AuSbTe [C2/c] | vdW-DF2 (remark: doubtful: it includes the strain energy of another functional's geometry) | formation energy -0.01 eV/atom
Sr2CaV2O7 [Amm2] | PBEsol | formation energy -2.86 eV/atom
TiCoNi4Al4 [Cm] | HSE06 (remark: doubtful: it includes the strain energy of another functional's geometry) | formation energy -0.59 eV/atom
V2Ni3 [Cmcm] | LDA (remark: doubtful: it includes the strain energy of another functional's geometry) | formation energy -0.18 eV/atom
In5Ga2N7 [I-4m2] | r2SCAN | formation energy -0.21 eV/atom
MgCdZnO3 [P2/m] | PBEsol+D3(BJ) (remark: doubtful: it includes the strain energy of another functional's geometry) | formation energy -1.70 eV/atom
LaScZn2 [P4/mmm] | PET-OMAD-S (machine-learned potential) | formation energy -0.36 eV/atom
TaNbVO6 [Cm] | r2SCAN | formation energy -2.84 eV/atom